Within r2SCAN meta-GGA, an ultrathin sheet of Pt2 S1 Se5 V1 in #8 (thickness 1 layer) (remark: doubtful: it includes the strain energy of another functional's geometry) is found to have an enthalpy of formation of -0.5 eV per atom.
Within HSE06+D3(BJ), 2H-NbTe2 in P63/mmc is found to have an electronic DOS in a window of about ±0.4 eV centered on the Fermi energy of 0.657 states/eV per atom.